DFT results

Formula, Symmetry, System, Functional, EA [eV]
KLuO2, P63/mmc, "(11-20) surface, 6.7 Å film", DFT-HSE06, 0.86